rev-vdW-DF2 gives Mo(NH2)(CO)3 adsorbed on Mo/N-terminated β-Mo2N(001) a longest intra-adsorbate C-O bond length of 1.36 Å and a Mo-N bond length of the adsorbed species of 2.23 Å.
rev-vdW-DF2 gives Ir(cyclo[CCHCHCHCH])(CO)2 adsorbed on Si-terminated IrSi(011) (axes b < a < c) a longest intra-adsorbate C-O bond length of 1.19 Å.